First-principles data

## Mn(OH)Cl (Pnma), (101) surface, ending in Cl over Cl and H
r2SCAN+U+rVV10 results
occupied surface-state level above the bulk VBM: 0.53 eV
mean in-plane tensile surface stress: 0.7 N/m